Simulation summary

At the rev-vdW-DF2 level, atomic I adsorbed on Si-terminated tetragonal MoSi2(112) precovered with 16.9 Si per nm² (1.24 nm² cell) (remark: the surface itself rearranges; the layer rearranges into a lower form than its reference; the layer has a lower arrangement that the search missed) shows a smallest bond length between I of the adsorbate and Si of the surface of 2.53 angstrom. According to r²SCAN+rVV10, SiH2I2 adsorbed on bare Si(100), with buckled dimers (p(2×2)) (coverage 0.85 per nm², intact) (remark: at best metastable, as a reacted form is lower in r2SCAN+rVV10) has a shortest I_ads–Si_surf bond distance of 2.82 angstrom, a largest Δd(I-Si) on adsorption of 0.079 angstrom and a largest Δd(Si-H) on adsorption of -0.005 angstrom. According to rev-vdW-DF2, adsorbed CH3I on the Si-terminated (011) facet of PtSi (axes chosen so that b < a < c) has a smallest bond length between I of the adsorbate and Si of the surface of 2.83 angstrom, a longest C-H bond length in the adsorbate of 1.10 angstrom and a C–I bond distance in the adsorbate of 2.16 angstrom. At the rev-vdW-DF2 level, SiBr3I adsorbed on Si-terminated ZrSi2(021) (axes c < a < b) shows a smallest bond length between I of the adsorbate and Si of the surface of 3.01 angstrom, a smallest bond length between I of the adsorbate and Zr of the surface of 3.05 angstrom, a longest Br-Si bond length in the adsorbate of 2.25 angstrom and a Si–I bond distance in the adsorbate of 2.63 angstrom. At the rev-vdW-DF2 level, atomic I adsorbed on Ni/Si-terminated NiSi(111) precovered with 1.9 (Cp) per nm² (1.54 nm² cell) shows a smallest bond length between I of the adsorbate and Si of the surface of 2.56 angstrom.